{"compound": "Sc2BN3", "space_group": "#139", "method": "WC", "near-Fermi-level density of states (DOS, window half-width ≈ 0.2 eV) [states/eV per atom]": 0.045}
{"compound": "Hf2Ti3N5", "space_group": "Immm", "system": "+1.6% biaxial strain in the (001) plane, other dimensions held", "method": "DFT (PBEsol)", "calculated electronic band gap [eV]": 0.00}
{"compound": "rutile TiO2", "space_group": "P42/mnm", "method": "DFT-LDA", "formation energy from the elements [eV per atom]": -3.39, "experiment": "formation enthalpy -944 kJ/mol (rutile, 298.15 K)"}
{"compound": "FeCo", "space_group": "#187", "system": "+1% [0001] uniaxial strain", "method": "MEAM (force field)", "E(ε) − E(0) [meV per atom]": 1.048, "longitudinal stress in uniaxial tension (+) or compression (−) [GPa]": 2.935}
{"compound": "Hf2CN", "space_group": "#123", "method": "DFT (PBEsol)", "density [g/cc]": 13.52, "mean nearest-neighbour distance [Å]": 2.273, "a-axis lattice constant [Å]": 3.217, "cell length c [Å]": 4.546, "average distance from the Hf site to its 6 nearest neighbors [Å]": 2.274}
{"compound": "PdFe4", "space_group": "#139", "method": "DFT (PBE)", "cell volume per atom [Å³ per atom]": 12.7}
{"compound": "ordered CdSnAs0.5P1.5", "space_group": "#8", "method": "DFT (PBE)", "relative energy E_rel (reference: C2 ordering) [meV per atom]": 25.11}
{"compound": "BiInAu4", "space_group": "#187", "method": "SCAN", "remark": "doubtful: it includes the strain energy of another functional's geometry", "formation energy from the elements [eV per atom]": 0.06}